DFT results

RaTi<sub>4</sub>O<sub>3</sub>N<sub>3</sub> [I4/mmm] was studied in r²SCAN, where its surface energy for the energetically favored orientation and termination equals 0.34 J m⁻².